Formula, Case, Theory, Remark, ΔEB(Ti 2p3/2) relative to the substrate line [eV]
TiN(100) (clean surface), "surface Ti atom (bonded to 5 N, and to As of the adsorbate; 0.1 Å below the adsorbate-free surface's top heavy atom) beside intact adsorbed AsH3, areal coverage of 0.86 per square nanometer", PBEsol ΔSCF on r2SCAN+rVV10 geometries, "its lab check passed, but had no case like this", 0.01
pristine C54 TiSi2(001), "surface Ti atom (bonded to H and 8 Si, and to As of the adsorbate; level with the adsorbate-free surface's top heavy atom) beside reacted AsH3 (split into AsH2 (on Si and Ti) and H (on Si and Ti)), areal coverage of 0.64 per square nanometer", RPBE ΔSCF on r2SCAN+rVV10 geometries, "its lab check passed, but had no case like this; the thin slab distorts; the surface is metastable, as it has a lower form; other products may be lower", 0.53